DFT results

We ran r2SCAN + SOC on CaF6Pd (P-31c) and found that its spin splitting of the valence band is 0.00 meV, its valence-band spin-splitting coefficient α is 0.00 eV Å, its spin-splitting energy ΔE (CB) is 0.00 meV and its k-linear conduction-band spin-splitting coefficient is 0.00 eV Å. We ran r2SCAN + SOC on HgBeTe2 (P-4m2) and found that its spin splitting of the valence band is 0.00 meV, its valence-band spin-splitting coefficient α is 0.12 eV Å, its spin-splitting energy ΔE (CB) is 6 meV and its k-linear conduction-band spin-splitting coefficient is 0.26 eV Å. We ran r2SCAN + SOC on ordered NbSI0.5Cl0.5 (Imm2) and found that its spin splitting of the valence band is 0.00 meV, its spin-splitting energy ΔE (CB) is 10 meV and its k-linear conduction-band spin-splitting coefficient is 0.07 eV Å. When RbK4H5 (C2/m) is calculated with r2SCAN + SOC, the spin splitting of the valence band is 0.00 meV, the valence-band spin-splitting coefficient α is 0.00 eV Å, the spin-splitting energy ΔE (CB) is 0.00 meV and the k-linear conduction-band spin-splitting coefficient is 0.00 eV Å. When CeCsS5Sc (Cmcm) is calculated with r2SCAN + SOC, the spin splitting of the valence band is 0.00 meV, the valence-band spin-splitting coefficient α is 0.00 eV Å, the spin-splitting energy ΔE (CB) is 0.00 meV and the k-linear conduction-band spin-splitting coefficient is 0.00 eV Å. We ran r2SCAN + SOC on Ce2Cs2MgSe6 (C2/m) and found that its spin splitting of the valence band is 0.00 meV, its valence-band spin-splitting coefficient α is 0.00 eV Å, its spin-splitting energy ΔE (CB) is 0.00 meV and its k-linear conduction-band spin-splitting coefficient is 0.00 eV Å. We ran r2SCAN + SOC on C12H20Si2 (C222_1) and found that its spin splitting of the valence band is 1 meV and its spin-splitting energy ΔE (CB) is 0.00 meV. When Li3VO4·6H2O (R3) is calculated with r2SCAN + SOC, the spin splitting of the valence band is 2 meV and the spin-splitting energy ΔE (CB) is 0.00 meV. When Ca3O6Tl2 (Pbam) is calculated with r2SCAN + SOC, the spin splitting of the valence band is 0.00 meV, the valence-band spin-splitting coefficient α is 0.00 eV Å, the spin-splitting energy ΔE (CB) is 0.00 meV and the k-linear conduction-band spin-splitting coefficient is 0.00 eV Å. We ran r2SCAN + SOC on F5OPbV (Pbcm) and found that its spin splitting of the valence band is 0.00 meV, its valence-band spin-splitting coefficient α is 0.00 eV Å, its spin-splitting energy ΔE (CB) is 0.00 meV and its k-linear conduction-band spin-splitting coefficient is 0.00 eV Å. When CdCl6Cs2Ge (Fm-3m) is calculated with r2SCAN + SOC, the spin splitting of the valence band is 0.00 meV, the valence-band spin-splitting coefficient α is 0.00 eV Å, the spin-splitting energy ΔE (CB) is 0.00 meV and the k-linear conduction-band spin-splitting coefficient is 0.00 eV Å. We ran r2SCAN + SOC on Cl5Cs4In (I4) and found that its spin splitting of the valence band is 0.00 meV and its spin-splitting energy ΔE (CB) is 9 meV. When C6H4N2O2S3 (P2_1/c) is calculated with r2SCAN + SOC, the spin splitting of the valence band is 0.00 meV, the valence-band spin-splitting coefficient α is 0.00 eV Å, the spin-splitting energy ΔE (CB) is 0.00 meV and the k-linear conduction-band spin-splitting coefficient is 0.00 eV Å. When BCsS2 (R-3c) is calculated with r2SCAN + SOC, the spin splitting of the valence band is 0.00 meV, the valence-band spin-splitting coefficient α is 0.00 eV Å, the spin-splitting energy ΔE (CB) is 0.00 meV and the k-linear conduction-band spin-splitting coefficient is 0.00 eV Å. When Br6InRb2Sc (R-3) is calculated with r2SCAN + SOC, the spin splitting of the valence band is 0.00 meV, the valence-band spin-splitting coefficient α is 0.00 eV Å, the spin-splitting energy ΔE (CB) is 0.00 meV and the k-linear conduction-band spin-splitting coefficient is 0.00 eV Å. When F9K3Mg2Zn (P-3m1) is calculated with r2SCAN + SOC, the spin splitting of the valence band is 0.00 meV, the valence-band spin-splitting coefficient α is 0.00 eV Å, the spin-splitting energy ΔE (CB) is 0.00 meV and the k-linear conduction-band spin-splitting coefficient is 0.00 eV Å. When cubic double perovskite BiBr6Cs2Cu is calculated with r2SCAN + SOC, the spin splitting of the valence band is 0.00 meV, the valence-band spin-splitting coefficient α is 0.00 eV Å, the spin-splitting energy ΔE (CB) is 0.00 meV and the k-linear conduction-band spin-splitting coefficient is 0.00 eV Å. When C6H14N4O6Zn (P-1) is calculated with r2SCAN + SOC, the spin splitting of the valence band is 0.00 meV, the valence-band spin-splitting coefficient α is 0.00 eV Å, the spin-splitting energy ΔE (CB) is 0.00 meV and the k-linear conduction-band spin-splitting coefficient is 0.00 eV Å. We ran r2SCAN + SOC on C4H12N2O13Sr2 (P-1) and found that its spin splitting of the valence band is 0.00 meV, its valence-band spin-splitting coefficient α is 0.00 eV Å, its spin-splitting energy ΔE (CB) is 0.00 meV and its k-linear conduction-band spin-splitting coefficient is 0.00 eV Å. We ran r2SCAN + SOC on Tl2HfCl4F2 (C2/m) and found that its spin splitting of the valence band is 0.00 meV, its valence-band spin-splitting coefficient α is 0.00 eV Å, its spin-splitting energy ΔE (CB) is 0.00 meV and its k-linear conduction-band spin-splitting coefficient is 0.00 eV Å. When alluaudite-type CdIn2NaO12P3 is calculated with r2SCAN + SOC, the spin splitting of the valence band is 0.00 meV, the valence-band spin-splitting coefficient α is 0.00 eV Å, the spin-splitting energy ΔE (CB) is 0.00 meV and the k-linear conduction-band spin-splitting coefficient is 0.00 eV Å. When C5H3BrOS (P21/c) is calculated with r2SCAN + SOC, the spin splitting of the valence band is 0.00 meV, the valence-band spin-splitting coefficient α is 0.00 eV Å, the spin-splitting energy ΔE (CB) is 0.00 meV and the k-linear conduction-band spin-splitting coefficient is 0.00 eV Å. We ran r2SCAN + SOC on Al2B2BaO7 (R32) and found that its spin splitting of the valence band is 7 meV and its spin-splitting energy ΔE (CB) is 0.00 meV. We ran r2SCAN + SOC on Li2BaAs2 (I4/mmm) and found that its spin splitting of the valence band is 0.00 meV, its valence-band spin-splitting coefficient α is 0.00 eV Å, its spin-splitting energy ΔE (CB) is 0.00 meV and its k-linear conduction-band spin-splitting coefficient is 0.00 eV Å.